Relaxed structures from a DFT study of interstitial H at the threading edge (a-type) dislocation in GaN (P63mc)

They can include metastable forms and reference structures, such as a clean host or a free molecule. Learned potentials proposed many of the starting structures, and made any amorphous part.

The defect in the dipole's cell (Ga340HN340, charge -2, net moment 1 μB), relaxed in r2SCAN:
681
Lattice="27.1075 0 -0.0001 1.6682 27.6389 -0.0003 0 0 10.3674" pbc="T T T"
Ga 19.441 0.139 0.001
Ga 22.789 0.16 -0.001
Ga 16.068 0.302 0.006
Ga 26.216 0.366 0.001
Ga 12.664 0.531 0.004
Ga 2.522 0.559 0.003
Ga 5.917 0.712 0.004
Ga 9.276 0.705 0.004
Ga 17.823 2.927 0.001
Ga 21.126 2.876 0
Ga 24.443 2.936 0
Ga 0.717 3.103 0.002
Ga 14.473 3.086 0.003
Ga 4.14 3.304 0.003
Ga 11.064 3.305 0.003
Ga 7.605 3.475 0.005
Ga 19.521 5.632 -0.001
Ga 22.762 5.627 -0.001
Ga 18.038 8.442 0
Ga 21.157 8.388 0
Ga 24.284 8.417 0
Ga 27.392 8.532 0.002
Ga 14.954 8.573 0.001
Ga 3.321 8.738 0.003
Ga 11.942 8.777 0.001
Ga 25.752 11.268 0
Ga 1.656 11.46 0
Ga 3.069 14.452 0
Ga 12.209 14.503 -0.001
Ga 6.103 14.615 0.001
Ga 9.173 14.631 0
Ga 4.561 17.339 0.002
Ga 7.639 17.406 0.003
Ga 10.718 17.371 0.002
Ga 2.958 20.056 0.001
Ga 12.312 20.108 0.001
Ga 6.07 20.154 0.003
Ga 9.198 20.171 0.003
Ga 20.622 22.131 0.01
Ga 4.396 22.854 0
Ga 7.619 22.917 0.002
Ga 10.835 22.899 0.001
Ga 22.761 24.958 0.003
Ga 19.333 25.115 0.009
Ga 26.296 25.267 -0.001
Ga 15.908 25.404 0
Ga 2.595 25.466 0
Ga 5.943 25.604 0.002
Ga 9.251 25.646 0.003
Ga 12.558 25.576 0.001
N 21.246 19.483 1.831
N 21.157 8.391 1.95
N 27.398 8.541 1.95
N 14.946 8.587 1.95
N 3.328 8.757 1.942
N 11.929 8.799 1.94
N 6.154 9.162 1.895
N 9.112 9.189 1.891
N 19.642 11.21 1.939
N 22.701 11.185 1.939
N 16.611 11.343 1.941
N 25.749 11.278 1.941
N 1.647 11.478 1.941
N 13.619 11.544 1.941
N 4.581 11.787 1.928
N 10.686 11.822 1.926
N 7.631 11.925 1.923
N 21.18 13.966 1.923
N 24.201 14.011 1.928
N 18.175 14.093 1.929
N 27.193 14.206 1.936
N 15.194 14.303 1.937
N 3.053 14.472 1.937
N 12.219 14.523 1.936
N 6.094 14.63 1.936
N 9.175 14.645 1.936
N 22.683 16.726 1.9
N 19.715 16.815 1.902
N 25.654 16.914 1.923
N 16.755 17.061 1.927
N 1.515 17.186 1.938
N 13.762 17.256 1.938
N 4.555 17.351 1.942
N 7.636 17.415 1.943
N 10.719 17.382 1.942
N 24.084 19.583 1.887
N 18.376 19.804 1.907
N 27.017 19.896 1.931
N 15.368 19.989 1.933
N 2.965 20.065 1.943
N 12.303 20.115 1.945
N 6.071 20.158 1.948
N 9.194 20.175 1.948
N 20.505 22.355 1.942
N 25.065 22.518 1.923
N 17.252 22.629 1.942
N 28.29 22.713 1.945
N 19.449 0.129 1.972
N 22.797 0.142 1.971
N 16.055 0.298 1.971
N 26.223 0.335 1.965
N 2.524 0.529 1.966
N 12.655 0.51 1.969
N 5.916 0.694 1.972
N 9.27 0.69 1.973
N 17.824 2.914 1.967
N 21.128 2.865 1.965
N 24.445 2.916 1.966
N 0.721 3.074 1.966
N 14.466 3.069 1.968
N 4.141 3.272 1.971
N 11.058 3.279 1.973
N 7.602 3.468 1.985
N 19.52 5.627 1.96
N 22.765 5.62 1.96
N 16.262 5.713 1.963
N 26.037 5.694 1.962
N 2.26 5.856 1.966
N 12.95 5.88 1.967
N 5.682 6.127 1.978
N 9.535 6.157 1.978
N 18.036 8.448 1.95
N 24.288 8.421 1.95
N 4.4 22.845 1.953
N 14.037 22.798 1.952
N 7.617 22.91 1.956
N 10.828 22.895 1.955
N 22.806 24.949 1.98
N 19.287 25.159 1.973
N 26.315 25.238 1.962
N 2.603 25.44 1.96
N 15.884 25.39 1.962
N 5.943 25.586 1.962
N 9.246 25.632 1.964
N 12.546 25.563 1.963
H 21.222 20.456 2.17
Ga 18.841 21.619 2.548
Ga 19.467 1.979 2.594
Ga 22.786 1.994 2.593
Ga 16.114 2.129 2.597
Ga 26.167 2.166 2.595
Ga 12.724 2.342 2.6
Ga 2.468 2.36 2.599
Ga 5.901 2.546 2.602
Ga 9.304 2.543 2.603
Ga 21.138 4.708 2.594
Ga 17.872 4.756 2.594
Ga 24.412 4.758 2.594
Ga 0.63 4.904 2.596
Ga 14.568 4.902 2.596
Ga 4.026 5.101 2.602
Ga 11.184 5.111 2.602
Ga 7.601 5.326 2.64
Ga 19.578 7.47 2.594
Ga 22.73 7.462 2.594
Ga 25.882 7.533 2.596
Ga 16.443 7.553 2.596
Ga 1.895 7.676 2.598
Ga 13.348 7.702 2.597
Ga 4.925 7.885 2.599
Ga 10.34 7.912 2.597
Ga 21.164 10.231 2.592
Ga 18.089 10.291 2.592
Ga 24.249 10.26 2.593
Ga 15.052 10.432 2.593
Ga 27.311 10.382 2.595
Ga 3.217 10.594 2.594
Ga 12.057 10.639 2.592
Ga 6.138 10.953 2.593
Ga 9.138 10.975 2.592
Ga 19.645 13.045 2.584
Ga 22.698 13.017 2.585
Ga 25.744 13.112 2.589
Ga 16.63 13.187 2.587
Ga 1.643 13.318 2.591
Ga 13.644 13.39 2.589
Ga 4.611 13.599 2.595
Ga 10.671 13.633 2.594
Ga 7.639 13.723 2.595
Ga 21.172 15.787 2.572
Ga 24.206 15.832 2.578
Ga 18.177 15.933 2.574
Ga 27.207 16.039 2.588
Ga 15.21 16.153 2.584
Ga 3.075 16.3 2.593
Ga 6.11 16.448 2.595
Ga 12.215 16.352 2.592
Ga 9.173 16.463 2.595
Ga 22.66 18.512 2.567
Ga 19.732 18.633 2.551
Ga 25.635 18.728 2.58
Ga 16.83 18.916 2.572
Ga 1.482 19.021 2.589
Ga 13.813 19.094 2.588
Ga 4.539 19.18 2.593
Ga 7.638 19.243 2.594
Ga 10.74 19.212 2.593
Ga 26.768 21.714 2.585
Ga 15.615 21.813 2.58
Ga 2.826 21.891 2.589
Ga 12.416 21.946 2.589
Ga 6.025 21.988 2.591
Ga 9.222 22.007 2.592
Ga 20.932 24.066 2.589
Ga 24.633 24.302 2.589
Ga 17.531 24.429 2.583
Ga 28.064 24.527 2.587
Ga 14.182 24.623 2.588
Ga 4.306 24.674 2.59
Ga 7.606 24.745 2.592
Ga 10.885 24.728 2.592
Ga 22.776 26.83 2.59
Ga 19.382 26.976 2.594
Ga 26.218 27.064 2.591
Ga 15.981 27.212 2.595
Ga 2.528 27.265 2.593
Ga 5.918 27.424 2.595
Ga 12.6 27.4 2.595
Ga 9.262 27.474 2.595
Ga 7.641 8.444 2.721
Ga 23.88 21.266 2.687
N 16.451 7.547 4.541
N 19.581 7.468 4.543
N 22.731 7.462 4.543
N 25.877 7.532 4.541
N 1.88 7.669 4.537
N 13.367 7.689 4.537
N 4.894 7.862 4.527
N 10.376 7.884 4.526
N 7.644 8.155 4.515
N 21.164 10.216 4.534
N 24.255 10.246 4.535
N 18.084 10.273 4.535
N 15.045 10.41 4.535
N 27.321 10.364 4.536
N 3.229 10.574 4.533
N 12.048 10.617 4.531
N 6.154 10.909 4.511
N 9.125 10.933 4.509
N 19.637 13.02 4.523
N 22.705 12.995 4.523
N 25.761 13.091 4.528
N 16.614 13.159 4.528
N 1.666 13.293 4.532
N 13.625 13.362 4.531
N 4.63 13.573 4.526
N 10.655 13.607 4.525
N 7.641 13.7 4.522
N 21.172 15.757 4.502
N 24.222 15.811 4.51
N 18.163 15.902 4.511
N 27.228 16.014 4.525
N 15.188 16.119 4.527
N 3.094 16.277 4.531
N 12.197 16.328 4.531
N 6.117 16.431 4.532
N 9.167 16.446 4.532
N 22.658 18.504 4.473
N 19.745 18.615 4.473
N 25.637 18.712 4.507
N 16.808 18.872 4.514
N 1.489 19.002 4.532
N 13.799 19.072 4.533
N 4.544 19.168 4.538
N 7.637 19.233 4.539
N 10.732 19.199 4.538
N 23.666 21.337 4.503
N 18.768 21.584 4.508
N 26.741 21.713 4.539
N 15.598 21.807 4.539
N 2.824 21.892 4.544
N 12.408 21.945 4.545
N 6.023 21.991 4.547
N 9.218 22.008 4.547
N 19.466 2.012 4.561
N 22.794 2.025 4.559
N 16.113 2.161 4.56
N 26.172 2.201 4.556
N 2.47 2.395 4.561
N 12.72 2.376 4.563
N 5.901 2.571 4.571
N 9.3 2.568 4.572
N 21.14 4.725 4.553
N 17.873 4.774 4.554
N 24.414 4.778 4.553
N 0.627 4.929 4.554
N 14.572 4.923 4.556
N 4.023 5.13 4.564
N 11.187 5.137 4.565
N 7.601 5.337 4.598
N 20.991 24.156 4.562
N 24.643 24.332 4.556
N 17.529 24.467 4.553
N 28.065 24.549 4.552
N 14.177 24.645 4.553
N 4.306 24.693 4.553
N 10.881 24.744 4.554
N 7.605 24.76 4.554
N 22.786 26.877 4.567
N 19.385 27.016 4.564
N 26.225 27.105 4.556
N 2.532 27.3 4.556
N 15.975 27.251 4.559
N 12.594 27.428 4.561
N 5.92 27.45 4.56
N 9.259 27.496 4.561
Ga 19.441 0.144 5.185
Ga 22.789 0.162 5.183
Ga 16.066 0.309 5.189
Ga 26.216 0.365 5.186
Ga 12.664 0.53 5.188
Ga 2.522 0.558 5.187
Ga 5.917 0.712 5.188
Ga 9.277 0.705 5.188
Ga 17.823 2.929 5.185
Ga 21.126 2.877 5.184
Ga 24.443 2.937 5.183
Ga 0.717 3.102 5.185
Ga 14.472 3.087 5.186
Ga 4.14 3.303 5.186
Ga 11.064 3.305 5.186
Ga 7.605 3.475 5.188
Ga 19.521 5.632 5.183
Ga 22.762 5.628 5.183
Ga 16.268 5.719 5.182
Ga 26.031 5.705 5.181
Ga 2.252 5.868 5.179
Ga 12.961 5.886 5.178
Ga 5.685 6.151 5.175
Ga 9.538 6.183 5.175
Ga 18.038 8.442 5.184
Ga 21.157 8.388 5.184
Ga 24.285 8.417 5.184
Ga 27.392 8.532 5.186
Ga 14.954 8.573 5.185
Ga 3.321 8.738 5.186
Ga 11.942 8.778 5.184
Ga 6.188 9.107 5.166
Ga 9.086 9.134 5.163
Ga 19.639 11.203 5.181
Ga 22.7 11.18 5.182
Ga 16.607 11.33 5.182
Ga 25.753 11.268 5.184
Ga 1.656 11.461 5.184
Ga 13.614 11.524 5.182
Ga 4.601 11.761 5.181
Ga 10.672 11.796 5.18
Ga 7.634 11.903 5.179
Ga 21.175 13.963 5.175
Ga 24.204 14.006 5.178
Ga 18.169 14.088 5.175
Ga 27.205 14.19 5.181
Ga 15.187 14.285 5.178
Ga 3.069 14.453 5.184
Ga 12.209 14.504 5.183
Ga 6.103 14.616 5.184
Ga 9.173 14.631 5.184
Ga 22.672 16.734 5.171
Ga 19.717 16.828 5.168
Ga 25.654 16.904 5.174
Ga 16.757 17.045 5.171
Ga 1.522 17.168 5.182
Ga 13.762 17.24 5.181
Ga 4.561 17.339 5.186
Ga 7.639 17.407 5.187
Ga 10.719 17.371 5.186
Ga 21.243 19.583 5.229
Ga 24.046 19.596 5.151
Ga 18.398 19.781 5.16
Ga 26.995 19.88 5.177
Ga 15.392 19.973 5.18
Ga 2.956 20.056 5.185
Ga 12.315 20.107 5.186
Ga 6.07 20.154 5.187
Ga 9.199 20.171 5.187
Ga 20.527 22.285 5.234
Ga 24.987 22.502 5.163
Ga 17.291 22.626 5.185
Ga 28.263 22.715 5.177
Ga 14.06 22.799 5.182
Ga 4.392 22.853 5.184
Ga 7.618 22.917 5.186
Ga 10.839 22.899 5.185
Ga 22.765 24.971 5.188
Ga 19.322 25.144 5.202
Ga 26.292 25.264 5.184
Ga 15.908 25.403 5.186
Ga 2.593 25.464 5.184
Ga 5.942 25.603 5.186
Ga 9.252 25.645 5.186
Ga 12.56 25.575 5.185
N 26.222 0.333 7.148
N 2.524 0.528 7.15
N 21.129 2.867 7.149
N 24.446 2.917 7.149
N 0.721 3.073 7.149
N 19.52 5.628 7.144
N 22.765 5.62 7.144
N 16.261 5.714 7.147
N 26.037 5.694 7.146
N 2.26 5.855 7.15
N 18.035 8.448 7.134
N 21.158 8.391 7.133
N 24.288 8.42 7.134
N 27.398 8.54 7.133
N 14.946 8.587 7.133
N 3.329 8.756 7.126
N 11.929 8.799 7.124
N 6.154 9.161 7.079
N 9.112 9.189 7.075
N 19.642 11.209 7.122
N 22.701 11.184 7.123
N 16.61 11.342 7.125
N 25.751 11.274 7.125
N 1.648 11.477 7.125
N 13.618 11.543 7.124
N 4.581 11.787 7.112
N 10.686 11.822 7.11
N 7.631 11.925 7.106
N 21.18 13.962 7.107
N 24.207 14.002 7.112
N 18.172 14.091 7.113
N 27.196 14.203 7.119
N 15.193 14.302 7.12
N 3.054 14.472 7.121
N 12.219 14.522 7.12
N 6.094 14.63 7.12
N 9.175 14.645 7.12
N 22.698 16.7 7.087
N 19.709 16.811 7.091
N 25.661 16.908 7.107
N 16.752 17.059 7.11
N 1.518 17.185 7.122
N 13.761 17.256 7.121
N 4.556 17.351 7.126
N 7.636 17.415 7.127
N 10.718 17.382 7.126
N 21.271 19.525 7.079
N 24.1 19.563 7.06
N 18.372 19.802 7.086
N 27.019 19.893 7.117
N 15.37 19.986 7.118
N 2.965 20.064 7.126
N 12.303 20.115 7.128
N 6.071 20.158 7.131
N 9.194 20.175 7.132
N 20.426 22.453 7.088
N 25.031 22.503 7.108
N 17.253 22.625 7.127
N 28.278 22.708 7.128
N 4.396 22.844 7.136
N 14.038 22.797 7.134
N 7.616 22.91 7.139
N 10.828 22.894 7.138
N 26.309 25.232 7.147
N 2.601 25.437 7.143
N 15.884 25.391 7.146
N 5.943 25.585 7.146
N 9.246 25.632 7.148
N 12.546 25.563 7.147
N 19.448 0.135 7.156
N 22.798 0.144 7.154
N 16.05 0.307 7.154
N 12.654 0.51 7.152
N 5.915 0.694 7.156
N 9.27 0.69 7.157
N 17.823 2.916 7.151
N 14.464 3.072 7.152
N 4.14 3.271 7.155
N 11.058 3.279 7.156
N 7.602 3.468 7.169
N 12.949 5.881 7.151
N 5.682 6.126 7.162
N 9.535 6.157 7.162
N 22.802 24.957 7.164
N 19.277 25.187 7.162
Ga 22.645 18.513 7.742
Ga 19.775 18.669 7.739
Ga 19.468 1.983 7.779
Ga 22.787 1.995 7.777
Ga 16.111 2.135 7.782
Ga 26.167 2.164 7.779
Ga 12.723 2.343 7.783
Ga 2.468 2.359 7.782
Ga 5.9 2.546 7.786
Ga 9.304 2.543 7.786
Ga 21.138 4.709 7.778
Ga 17.872 4.758 7.778
Ga 24.412 4.758 7.778
Ga 0.63 4.903 7.779
Ga 14.567 4.904 7.78
Ga 4.026 5.101 7.786
Ga 11.184 5.112 7.785
Ga 7.601 5.326 7.824
Ga 19.578 7.47 7.778
Ga 22.73 7.462 7.778
Ga 25.882 7.532 7.779
Ga 16.443 7.553 7.779
Ga 1.896 7.675 7.782
Ga 13.347 7.702 7.781
Ga 4.925 7.884 7.783
Ga 10.34 7.912 7.781
Ga 21.164 10.23 7.775
Ga 18.089 10.29 7.776
Ga 24.249 10.259 7.777
Ga 15.051 10.432 7.777
Ga 27.313 10.379 7.779
Ga 3.217 10.593 7.777
Ga 12.056 10.639 7.775
Ga 6.138 10.952 7.777
Ga 9.138 10.974 7.776
Ga 19.644 13.045 7.768
Ga 22.699 13.016 7.769
Ga 25.748 13.107 7.774
Ga 16.629 13.186 7.771
Ga 1.645 13.316 7.775
Ga 13.643 13.39 7.773
Ga 4.612 13.599 7.778
Ga 10.671 13.633 7.778
Ga 7.639 13.723 7.778
Ga 21.172 15.79 7.754
Ga 24.215 15.823 7.768
Ga 18.177 15.934 7.762
Ga 27.211 16.036 7.771
Ga 15.209 16.152 7.768
Ga 3.077 16.3 7.777
Ga 6.111 16.448 7.779
Ga 12.214 16.351 7.776
Ga 9.173 16.463 7.779
Ga 25.636 18.722 7.769
Ga 16.837 18.912 7.761
Ga 1.483 19.021 7.774
Ga 13.814 19.094 7.773
Ga 4.539 19.18 7.777
Ga 7.638 19.243 7.778
Ga 10.74 19.212 7.777
Ga 18.856 21.599 7.755
Ga 26.745 21.709 7.768
Ga 15.617 21.812 7.765
Ga 2.82 21.89 7.77
Ga 12.416 21.946 7.772
Ga 6.023 21.988 7.774
Ga 9.221 22.007 7.775
Ga 20.934 24.102 7.796
Ga 24.626 24.291 7.776
Ga 17.534 24.426 7.768
Ga 28.061 24.523 7.771
Ga 14.183 24.622 7.772
Ga 4.304 24.673 7.774
Ga 7.605 24.745 7.776
Ga 10.885 24.728 7.775
Ga 22.777 26.836 7.776
Ga 19.376 26.994 7.785
Ga 26.216 27.06 7.774
Ga 15.98 27.213 7.779
Ga 2.527 27.263 7.777
Ga 5.918 27.423 7.778
Ga 12.6 27.4 7.778
Ga 9.261 27.474 7.779
Ga 7.641 8.444 7.905
Ga 23.814 21.236 7.857
N 19.466 2.01 9.745
N 22.794 2.024 9.743
N 16.113 2.158 9.745
N 26.172 2.202 9.74
N 2.471 2.396 9.745
N 12.719 2.377 9.747
N 21.14 4.724 9.737
N 17.873 4.773 9.738
N 24.414 4.778 9.736
N 0.627 4.929 9.738
N 14.573 4.922 9.74
N 4.023 5.13 9.748
N 11.187 5.138 9.749
N 16.451 7.547 9.725
N 19.581 7.467 9.726
N 22.731 7.461 9.726
N 25.877 7.532 9.725
N 1.88 7.669 9.721
N 13.367 7.688 9.721
N 4.894 7.862 9.711
N 10.376 7.884 9.709
N 7.645 8.155 9.698
N 21.164 10.216 9.718
N 24.255 10.246 9.719
N 18.084 10.272 9.718
N 15.044 10.409 9.719
N 27.32 10.364 9.72
N 3.229 10.574 9.716
N 12.048 10.616 9.715
N 6.154 10.909 9.694
N 9.124 10.933 9.692
N 19.638 13.019 9.707
N 22.705 12.995 9.707
N 25.76 13.091 9.713
N 16.614 13.158 9.712
N 1.666 13.292 9.716
N 13.624 13.361 9.715
N 4.631 13.573 9.71
N 10.655 13.607 9.709
N 7.641 13.7 9.706
N 21.172 15.756 9.686
N 24.218 15.814 9.7
N 18.163 15.9 9.699
N 27.23 16.012 9.709
N 15.187 16.117 9.711
N 3.094 16.277 9.715
N 12.197 16.327 9.715
N 6.118 16.43 9.716
N 9.167 16.445 9.716
N 22.65 18.519 9.661
N 19.744 18.613 9.662
N 25.643 18.707 9.698
N 16.802 18.869 9.701
N 1.493 19.001 9.716
N 13.795 19.071 9.717
N 4.545 19.167 9.721
N 7.637 19.233 9.723
N 10.73 19.199 9.722
N 23.74 21.332 9.678
N 18.718 21.59 9.698
N 26.767 21.715 9.721
N 15.576 21.809 9.723
N 2.833 21.892 9.726
N 12.401 21.946 9.729
N 6.025 21.991 9.73
N 9.216 22.008 9.73
N 24.65 24.334 9.741
N 17.524 24.47 9.737
N 14.174 24.647 9.737
N 28.069 24.551 9.736
N 4.308 24.694 9.737
N 10.88 24.744 9.737
N 7.605 24.761 9.737
N 26.227 27.107 9.739
N 2.533 27.302 9.739
N 15.974 27.253 9.743
N 12.593 27.429 9.745
N 5.92 27.451 9.743
N 9.259 27.497 9.745
N 5.901 2.571 9.755
N 9.299 2.568 9.756
N 7.601 5.337 9.781
N 20.997 24.125 9.763
N 22.787 26.873 9.752
N 19.387 27.007 9.754
Ga 21.244 19.766 10.211
Ga 6.188 9.107 10.35
Ga 9.086 9.134 10.347
Ga 19.721 16.843 10.334
Ga 22.662 16.756 10.34
Ga 24.046 19.596 10.33
Ga 18.401 19.784 10.331
Ga 25.02 22.504 10.334
Ga 16.269 5.718 10.365
Ga 26.03 5.705 10.365
Ga 2.252 5.868 10.362
Ga 12.962 5.886 10.361
Ga 5.685 6.151 10.359
Ga 9.538 6.183 10.358
Ga 19.639 11.203 10.364
Ga 22.7 11.18 10.365
Ga 16.607 11.33 10.365
Ga 13.615 11.524 10.365
Ga 4.601 11.761 10.365
Ga 10.672 11.796 10.364
Ga 7.634 11.902 10.363
Ga 21.175 13.966 10.356
Ga 24.201 14.009 10.361
Ga 18.169 14.088 10.357
Ga 27.205 14.189 10.365
Ga 15.187 14.285 10.361
Ga 25.654 16.902 10.356
Ga 16.757 17.044 10.352
Ga 1.522 17.168 10.364
Ga 13.762 17.24 10.364
Ga 26.999 19.883 10.355
Ga 15.389 19.976 10.359
Ga 17.275 22.626 10.355
Ga 28.277 22.718 10.358
Ga 14.05 22.801 10.365
